Simulation summary

Within r²SCAN with semicore states, an O atom (bonded to 2 In and 2 Zn at 2.00 to 2.19 Å) in amorphous In-Zn oxide (In:Zn = 1:2) (defect-free, quenched sample 3) (remark: such values missed their lab check; a learned potential made the glass) is found to have a C_Q (e²qQ/h) of ¹⁷O of 2.72 MHz.

Within rev-vdW-DF2//r²SCAN+rVV10, the reaction N-AlMeCl* + NH2 → N-AlMe(NH2)* + Cl (ligand's substitution by a radical; following N-H* + AlMe2Cl → N-AlMeCl* + CH4; the grafted Al is bonded to one N and one NH2 of the surface) on NH2/H-terminated AlN(10-10) (one NH2 per surface Al, one H per surface N) (computational cell spanning 0.93 nm^2) (remark: not checked against measurements; no other adsorption site was searched) is found to have a reactant adsorption energy (negative if bound) of -0.21 eV.